1. Fe3Al8 (space group C2/c, no. 15): DFT-r2SCAN net magnetic moment μ 0.0 μB/atom
2. Ra4BaThMo2O12 (space group P-1, no. 2): DFT-HSE06 net magnetic moment μ 0.0 μB/atom
3. BaSnSb2S6 (space group Cc): DFT-r2SCAN net magnetic moment μ 0.0 μB/atom
4. Mo4Ir5Ge (space group P21/m, no. 11): DFT-r2SCAN net magnetic moment μ 0.0 μB/atom
5. CoNiCu (space group P-3m1): DFT-PBEsol (remark: the magnetic order is undecided) net magnetic moment μ 0.7 μB/atom
6. InTe2 (space group Pmma, no. 51): r2SCAN+rVV10 net magnetic moment μ 0.0 μB/atom
7. Zr3NbC4 (space group R-3m, no. 166): DFT-r2SCAN net magnetic moment μ 0.0 μB/atom
8. Mn3SiO8 (space group P-3m1, no. 164): DFT-r2SCAN net magnetic moment μ 0.0 μB/atom
9. Hf6AlP2 (space group P-62c, no. 190): r2SCAN+rVV10 net magnetic moment μ 0.0 μB/atom
10. Gd3Al5O12 (space group Ia-3d): DFT-r2SCAN (remark: the magnetic order is undecided) net magnetic moment μ 0.0 μB/atom
11. FeAgAl2 (space group Fm-3m, no. 225): DFT-r2SCAN net magnetic moment μ 0.0 μB/atom
12. Fe3Ni17Ge4 (space group P-62m, no. 189): DFT-r2SCAN net magnetic moment μ 0.6 μB/atom
13. monoclinic manganese metavanadate: r2SCAN+U (remark: the magnetic order is undecided) net magnetic moment μ 0.6 μB/atom
14. Zn3InSi (space group Cmcm, no. 63): DFT-r2SCAN net magnetic moment μ 0.0 μB/atom
15. FeAs (iron arsenide) (space group I4/mmm, no. 139): r2SCAN+rVV10 net magnetic moment μ 0.0 μB/atom
16. MnCu2 (space group Pmma, no. 51): DFT-r2SCAN net magnetic moment μ 0.0 μB/atom
17. GeS2 (germanium disulfide) (space group F222, no. 22): DFT-HSE06 net magnetic moment μ 0.0 μB/atom
18. Ni2Fe3Te3 (space group Cmcm, no. 63): DFT-r2SCAN net magnetic moment μ 0.0 μB/atom
19. Mo8O21 (space group Pc, no. 7): r2SCAN+U net magnetic moment μ 0.0 μB/atom
20. TiW2O7 (space group Pbam, no. 55): r2SCAN+U+rVV10 net magnetic moment μ 0.0 μB/atom
21. CoPtGa2O6 (space group I41/acd, no. 142): r2SCAN+U (remark: the magnetic order is undecided) net magnetic moment μ 0.1 μB/atom
22. MgFeIn4O8 (space group P2221): r2SCAN+U (remark: the magnetic order is undecided) net magnetic moment μ 0.0 μB/atom
23. Cr2Sn2S5 (space group Pnma): r2SCAN+rVV10 net magnetic moment μ 0.0 μB/atom
24. Bi2CoO5 (space group P1, no. 1): r2SCAN+U+rVV10 net magnetic moment μ 0.0 μB/atom